Calculated properties

* short-circuited CoSi2/o-Hf0.5Zr0.5O2/CoSi2 heterostructure (polar Pca2_1 phase, Si-terminated electrodes, all layers (001)-oriented), 10 cation planes thick, ordered alloy, fluorite-type CoSi2 strained to fit the film, abrupt single-domain model, polarization counted from cubic fluorite, planes counted from the interface that the polarization points away from: r2SCAN+rVV10 (remark: not checked against measurements; the electrode is strained by up to 5.1%) out-of-plane polar cation–anion displacement δz in cation plane 8 0.30 Å, out-of-plane polar cation–anion displacement δz in cation plane 9 0.28 Å
* a shorted capacitor of wurtzite Al0.67Sc0.33N (0001) between Al(111) electrodes, 8 cation planes thick, ordered alloy with zigzag chains of the rarer cation, fcc Al strained to fit the film, abrupt single-domain model, with 1/3 N removed and 1/3 O added for each outermost cation at its top interface, polarized away from the top interface, planes counted from the interface that the polarization points away from: r2SCAN+rVV10 (remark: not checked against measurements) out-of-plane polar cation–anion displacement δz in cation plane 8 0.55 Å
* shorted metal-ferroelectric-metal structure of Pca2_1 Hf0.5Zr0.5O2(001) with Mo(110) as top and bottom electrodes, 8 cation planes thick, ordered alloy, bcc Mo strained to fit the film, abrupt single-domain model, polarization counted from cubic fluorite, with 1/2 O added and 1/2 H added for each outermost cation at its top interface, polarized toward the top interface, planes counted from the interface that the polarization points away from: r2SCAN+rVV10 (remark: not checked against measurements) out-of-plane polar cation–anion displacement δz in cation plane 8 0.29 Å